DFT results

| Compound | Space group | Functional | Calculated min. direct gap [eV] |
|---|---|---|---|
| Zn2SnGeP4 | No. 82 | HSE | 2.06 |